According to rev-vdW-DF2//r²SCAN+rVV10, the reaction Hf(NEtMe)4 → Hf(NEtMe)3* + NEtMe* (Hf(NEtMe)4 = tetrakis(ethylmethylamido)hafnium) at a full inhibitor layer of pyridine (bound by pyridine → C5H4N* + ½ H2; 4.7 per nm²), less one molecule per cell, on clean W(110) (supercell area of 1.48 nm²) (remark: not checked against measurements; from a constrained structure, not a true saddle) has a transition-state energy (relative to the separated reactants) of 2.72 eV, an activation barrier (from the adsorbed state) of 3.65 eV and a shift of the transition-state energy by the inhibitor (inhibited less uninhibited surface, each at its best site) of 5.42 eV.
According to HSE06-D3(BJ)//r²SCAN+rVV10, the reaction [C2H3O2]* + Hf(MeCp)2Me2 → Me* + [C2H3O2]Hf(MeCp)2Me (Hf(MeCp)2Me2 = dimethylbis(methylcyclopentadienyl)hafnium) at a full inhibitor layer of acetic acid (bound by AcOH + NH2* → C2H3O2* + NH3; 4.3 per nm²), less one molecule per cell, on amorphous Si3N4 with 4.3 NH2 and 4.3 NH per 100 Å² of surface (supercell area of 1.16 nm²) (remark: not checked against measurements; from a constrained structure, not a true saddle; its edge-sharing tetrahedra may be unusually reactive; one patch of a glass that a learned potential made; the slab has a lower form) has a transition-state energy (relative to the separated reactants) of 0.80 eV.
According to optB88-vdW//r²SCAN+rVV10, the reaction Ru(dmbd)(CO)3 → C9H9O3Ru* + H* (by C-H scission; Ru(dmbd)(CO)3 = tricarbonyl(2,3-dimethylbutadiene)ruthenium) at a full inhibitor layer of pyridine (bound by pyridine → pyridine*; 2.5 per nm²) on clean Ru(0001) (supercell area of 1.57 nm²) (remark: not checked against measurements) has a transition-state energy (relative to the separated reactants) of 1.41 eV, an activation barrier (from the adsorbed state) of 2.25 eV, a shift of the transition-state energy by the inhibitor (inhibited less uninhibited surface, each at its best site) of 4.28 eV and a reaction energy (from the separated reactants to the adsorbed products) of 0.81 eV.
At the rev-vdW-DF2//r²SCAN+rVV10 level, the reaction [C5H9O2]* + HfCl4 → Cl* + [C5H9O2]HfCl3 at a full inhibitor layer of pivalic acid (bound by tBuCOOH + OH* → C5H9O2* + H2O; 2.8 per nm²), less one molecule per cell, on a-SiO2 slab with 4.1 surface OH per nm² (supercell area of 1.45 nm²) (remark: not checked against measurements; one patch of a glass that a learned potential made; the slab has a lower form) shows a transition-state energy (relative to the separated reactants) of 0.56 eV, an activation barrier (from the adsorbed state) of 1.52 eV, a reaction energy (from the separated reactants to the adsorbed products) of -0.21 eV and a reaction energy (from the separated reactants to the separated products) of 0.20 eV.
According to rev-vdW-DF2//r²SCAN+rVV10, the reaction O-H* + Ru(EtCp)2 → O-Ru(EtCp)* + EtCpH (Ru(EtCp)2 = bis(ethylcyclopentadienyl)ruthenium) at a full inhibitor layer of butylphosphonic acid (bound by BuPO3H2 + OH* → PC4H10O3* + H2O; 3.3 per nm²), less one molecule per cell, on a-HfO2 slab with 6.7 surface OH per nm² (supercell area of 1.19 nm²) (remark: not checked against measurements; an unconfirmed saddle; one patch of a glass that a learned potential made) has a transition-state energy (relative to the separated reactants) of 0.76 eV, an activation barrier (from the adsorbed state) of 1.93 eV and a shift of the transition-state energy by the inhibitor (inhibited less uninhibited surface, each at its best site) of -0.06 eV.
At the optB88-vdW//r²SCAN+rVV10 level, the reaction [C2H3O2]* + Mo(MeCp)(CO)2(NO) → [C2H3O2]Mo(MeCp)(CO)(NO)* + CO (Mo(MeCp)(CO)2(NO) = dicarbonyl(methylcyclopentadienyl)(nitrosyl)molybdenum) at a full inhibitor layer of acetic acid (bound by AcOH + OH* → C2H3O2* + H2O; 5.4 per nm²), less one molecule per cell, on a-Al2O3 slab with 7.2 surface OH per nm² (supercell area of 1.11 nm²) (remark: not checked against measurements; an unconfirmed saddle; one patch of a glass that a learned potential made; the reference layer relaxed to a lower form; the slab has a lower form) shows a transition-state energy (relative to the separated reactants) of 0.74 eV and an activation barrier (from the adsorbed state) of 1.89 eV.
According to rev-vdW-DF2//r²SCAN+rVV10, the reaction MoO2Cl2 → MoOCl2* + O* at a full inhibitor layer of ethanol (bound by EtOH → C2H5O* + ½ H2; 5.9 per nm²) on clean Mo(110) (supercell area of 1.54 nm²) (remark: not checked against measurements; from a constrained structure, not a true saddle; the inhibitors move aside, over an unknown barrier; the top may be a constrained point on the way into the layer) has a transition-state energy (relative to the separated reactants) of -0.64 eV and a shift of the transition-state energy by the inhibitor (inhibited less uninhibited surface, each at its best site) of 4.00 eV.
According to optB88-vdW//r²SCAN+rVV10, the reaction [C4H9S]* + WCl5 → Cl* + [C4H9S]WCl4 at a full inhibitor layer of butanethiol (bound by BuSH → C4H9S* + ½ H2; 5.6 per nm²), less one molecule per cell, on bare TiN(100) (1.78 nm² cell) (remark: not checked against measurements; from a constrained structure, not a true saddle; the reference layer relaxed to a lower form; the top may be a constrained point on the way into the layer) has a transition-state energy (relative to the separated reactants) of 0.09 eV.